Simulation summary

At the AM05 level, YCo2P2 (I4/mmm, tetragonal) (-1.6% biaxial strain in the (100) plane) shows a magnetic moment per atom of 0.24 μB/atom.
According to DFT (PBEsol), GaAl6As5P2 (R3m) has a volume of 22.1 Å3/atom.
At the r2SCAN meta-GGA level, KRb3Cl4F4 (Amm2, orthorhombic) shows a static dielectric constant ε0 of 7.7.
At the r2SCAN+SOC level, Fe3Al2Ge (P-3m1, trigonal) (on the lattice of Fe3Al2Si) shows a calculated bandgap of 0.00 eV.
According to DFT (PBEsol), Ca2AsI (R-3m, rhombohedral) has a stiffness matrix element C33 of 51.84 GPa, a stiffness matrix element C44 of 19.37 GPa, a VRH Poisson's ratio of 0.242, an aggregate compressional wave velocity VP of 3.978 km/s, a S-wave velocity of the polycrystalline material of 2.321 km/s and a Debye characteristic temperature from elastic data of 247.2 K.
According to DFT (PBEsol), TlMgGaCl6 (P312, trigonal) has a compression modulus of 23 GPa.
According to OFR2, V3Nb5 (P4/mmm, tetragonal) has a density of states within about 0.2 eV of the Fermi energy of 1.653 states/eV per atom.
According to DFT-LDA, CaZn2Al2 (I4/mmm, tetragonal) has a density of states within about 0.2 eV of the Fermi energy of 0.353 states/eV per atom.
At the r2SCAN meta-GGA level, Ti6O (P-31m, trigonal) (-2% biaxial strain in the (11-20) plane) shows an out-of-plane strain ε⊥ for the (11-20) orientation of 1.723 %.
According to SOGGA, Ba2WO5 (C2/c, monoclinic) (remark: doubtful) has a hole eff. mass (directional harmonic avg.) of 2.097 mₑ.
According to PET-OMat-S+D3(BJ) (machine-learned potential), AlAsSiS (P3m1, trigonal) has a volume of 21.7 Å3/atom.
At the DFT-LDA level, IrAg7 (Fm-3m) shows a density of states within about 0.2 eV of the Fermi energy of 0.401 states/eV per atom.
According to DFT (PBEsol), Sc3GaN4 (C2/m) has a lowest ω_opt(Γ) (< 0 if imaginary) of 110.5 cm-1, an orientation-averaged phonon thermal conductivity at 300 K of 6.955 W m⁻¹ K⁻¹ and an orientation-averaged phonon thermal conductivity at 300 K for isotopically pure material of 6.967 W m⁻¹ K⁻¹.
According to vdW-DF-cx, Ga2Al5As5Bi2 (R3m, rhombohedral) (remark: doubtful: it includes the strain energy of another functional's geometry) has a ΔEf of -0.27 eV atom⁻¹.
According to r2SCAN+D3(BJ), AuAg3 (I4/mmm, tetragonal) has a calculated bandgap of 0.00 eV.
At the r2SCAN+rVV10 level, ordered GeS1.5Te0.5 (P3m1, trigonal) shows a density of states within about 0.2 eV of the Fermi energy of 0.343 states/eV per atom.